DFT results

[HSEsol] Mg8Cd7Sn16GeP32 [#81]: net moment = 0.00 μB per atom
[r²SCAN] Cd3In3As2PSe3 [Pmm2]: net moment = 0.00 μB per atom